- H-phase Ti2AlC, uniaxial ε_[1-100] = -3%, ε_⊥ = 0: MS-PBEl near-Fermi-level density of states (DOS, window half-width ≈ 0.2 eV) 0.357 states/eV per atom, energy difference ΔE with respect to the unstrained lattice 13.15 meV per atom, uniaxial normal stress (compression negative) -10.14 GPa
- Cs2Rb2HgSb2 (R-3m), under biaxial strain of -1% in the (0001) plane: PBEsol CBM effective mass 0.27 m_0